| crystal | case | method | WBI(Ru–O), ligand sulfuryl group | minimum ruthenium–water Wiberg bond index | highest Wiberg bond index (WBI) between Ru and a coordinated water molecule |
|---|---|---|---|---|---|
| [Ru(SO₄)₂(H₂O)₄]²⁻(aq) | octahedral, singlet, ligand bound by 2 sulfuryl O; ligand, in any protonation state: sulfate | ωB97M-V/SMD//B3LYP-D4 with no outer waters | 0.32 | 0.28 | 0.29 |